First-principles data

compound  case  method  remark  charge state stable throughout the band gap of amorphous InGa3Zn2O8 [e]
interstitial In atom in the vicinity of the a-Al2O3/a-InGa3Zn2O8 interface  3.8 Å into the amorphous InGa3Zn2O8 from interface 1, bonded to 5 O at charge +3  HISS  one site in one model; shallow levels aren't counted; includes a wider rearrangement of the stack; the defect moves or rebonds away from this site  3